Computed values

crystal & case & method & remark & transition level below conduction band (0/-2) [eV] \\
\hline
interstitial oxygen in amorphous gallium zinc oxide (Ga:Zn = 1:2) & where the defect of charge 0 is a peroxide species, first O coordinated to Ga at 1.89 Å and Zn at 1.98 Å, second to Zn at 1.96 and 1.98 Å & HSE06 (relaxed in HSE06) & a learned potential made the glass; not checked against measurements, and a related check on crystals missed; the RPA puts such levels lower in energy; one site in one model; includes a lasting rearrangement of the glass & 1.52 \\